First-principles data

[RPBE] Mg located at the Σ5 (001) twist grain boundary of fcc Cu, one solute atom per 0.64 nm² (remark: the same calculation in r2SCAN missed its lab check): segregation energy from a substitutional site in bulk Cu (negative if bound) (most stable site) = -0.41 eV